Simulation summary

Task: estimate the GGA-PBEsol result for NaGe5 [P-421m] (+1% uniaxial strain along [110]) (remark: doubtful).
Answer: elastic strain energy 0.799 meV/atom

Task: estimate the PET-MAD-S 1.6 (machine-learned potential) result for InGaO3 [#155] (-1% biaxial strain in the (0001) plane).
Answer: elastic strain energy 2.838 meV/atom and mean in-plane stress (negative in compression) -4.129 GPa

Task: estimate the EAM (force field) result for CoAu2Ag [#25] (+1.5% biaxial strain in the (001) plane, other dimensions held).
Answer: elastic strain energy 7.168 meV/atom and mean in-plane stress (negative in compression) 4.757 GPa

Q: What does MACE-MPA-0 (machine-learned potential) give for HfZr2Cr [#47] (-3% biaxial strain in the (010) plane, other dimensions held)?
A: The elastic strain energy is 24.15 meV/atom and the mean in-plane stress (negative in compression) is -6.309 GPa.

Task: estimate the EAM (force field) result for FeCoPtNi [#47] (-0.5% uniaxial strain along [010]).
Answer: elastic strain energy 0.055 meV/atom and longitudinal stress in uniaxial tension (+) or compression (−) -0.306 GPa

Q: What does DFT-LDA give for rhombohedral potassium niobate [#160] (+0.8% biaxial strain in the (0001) plane)?
A: The elastic strain energy is 1.702 meV/atom and the mean in-plane stress (negative in compression) is 2.662 GPa.

Q: What does MACE-MPA-0+D3(BJ) (machine-learned potential) give for ordered Zr0.25Ti0.75O2 [#8] (-3% biaxial strain in the (100) plane)?
A: The elastic strain energy is 18.83 meV/atom and the mean in-plane stress (negative in compression) is -8.019 GPa.

Q: What does AM05 give for ordered Ge0.25Si0.75O2 [#5] (-1.2% uniaxial strain along [010])?
A: The elastic strain energy is 0.299 meV/atom and the longitudinal stress in uniaxial tension (+) or compression (−) is -0.561 GPa.